First-principles data

[BEEF-vdW] OsOCl₂ (space group Immm), ultrathin sheet, 2 ML: DOS near EF (about ±0.2 eV) = 0.226 states/eV per atom
[HISS] Pd₂NiAu (space group R-3m), (10-10) face, 7.9 Å thick (remark: doubtful: the cells may be in different spin or electronic states, so their differences needn't come from the stated change): DOS near EF (about ±0.2 eV) = 0.250 states/eV per atom, spin polarization near the Fermi level = -18.32 %, largest on-site spin moment = 1.567 Bohr magnetons
[r2SCAN+SOC] SrMg2PtGa (space group I4mm), (100) surface, 4.4 Å film (remark: doubtful): DOS near EF (about ±0.2 eV) = 0.487 states/eV per atom
[HSE12] YRh2Zn2 (space group P4/mbm), (100) surface, 14.4 Å film: DOS near EF (about ±0.2 eV) = 0.281 states/eV per atom